compound; symmetry; method; width of the Fermi-level window between the doping limits [eV]
CuZn2AlS4; I-42m, tetragonal; derived from HSE06, and from the study of doping limits (r2SCAN, against HSE06's band edges); 1.47